hydroxylated α-cristobalite SiO2(101) (4.9 OH/nm², single silanols), etch step (*O)2SiF2 + PF5(g) → (*O)SiF3 + *OPF4 (PF5 breaking the Si-O back bond; once the site has reacted with 1 HF), simulation cell of 1.63 nm² by r2SCAN+rVV10 (remark: not checked against measurements) -> pre-reaction adsorption energy (negative = favorable) -0.34 eV, reaction energy from separated reactants to product 0.25 eV, relative energy of the product at the best site found (separated reactants as zero) 0.09 eV
Si0.5Ge0.5(100)-(2×1), with one H on each dimer atom, etch step (*Ge)2(*GeH)SiF + HF(g) → (*Ge)2SiF2 + *GeH2 (HF breaking the Si-Ge dimer bond), site with one Si atom initially bonded to one F (1.61 Å) and three Ge (2.38, 2.39, 2.45 Å), 1.22 nm² surface cell by r2SCAN+rVV10 (remark: not checked against measurements; one random arrangement of the alloy) -> pre-reaction adsorption energy, negative for a bound state -0.32 eV, reaction energy from the separated reactants to the product -1.48 eV
Si(100)-(2×1), with one F on each dimer atom, etch step (*Si)2SiF2 + HCl(g) → (*Si)SiClF2 + *SiH (HCl breaking the Si-Si back bond; once the site has reacted with 1 F2), 1.18 nm² cell by HSE06-D3(BJ)//r2SCAN+rVV10 with a ωB97M-V cluster correction (remark: not checked against measurements) -> pre-reaction adsorption energy (negative = favorable) -0.19 eV, reaction energy from separated reactants to product -0.83 eV
β-phase Si3N4 (0001) surface functionalized with NH2 at 6.0 groups/nm² and NH at 6.0 groups/nm², etch step (*N)2(*NH)Si(CF3) + HF(g) → (*N)2SiF(CF3) + *NH2 (HF breaking the Si-N back bond (to *NH)), simulation cell of 1.50 nm² by r2SCAN+rVV10 (remark: not checked against measurements) -> pre-reaction adsorption energy (negative = favorable) -0.74 eV, reaction energy from separated reactants to product 1.20 eV